Within r2SCAN, Pb2 Se1 Sn3 Te4 (C2/m) is found to have a formation energy from the elements of -0.38 eV per atom.
the cesium indium chloride Cs3InCl6 (R-3) was studied in vdW-DF3-opt1, where its formation energy from the elements equals -1.90 eV per atom.
the iron nickel antimonide FeNiSb (P-62m) was studied in SevenNet-0 (machine-learned potential) (remark: not the ground state), where its formation energy from the elements equals 0.10 eV per atom.
Within optB88-vdW, As1 Hf4 N2 Te1 (P-6m2) is found to have a formation energy from the elements of -1.25 eV per atom.
Within PET-MAD-S 1.6 (machine-learned potential), Li2CdSiSe3Te (Cm) is found to have a formation energy from the elements of -0.88 eV per atom.
Mo1 S6 Se2 Sn3 (P3m1) was studied in rVV10, where its formation energy from the elements equals -0.42 eV per atom.
Within vdW-DF-cx, the Ba-Cu-Ga compound BaCu2Ga2 (I4/mmm) is found to have a formation energy from the elements of -0.22 eV per atom.
Within r2SCAN, Ca2Al2O5 (Ima2) is found to have a formation energy from the elements of -3.31 eV per atom. In experiments on Ca2Al2O5 (amorphous), the formation enthalpy is -695 kcal/mol (298 K, glass).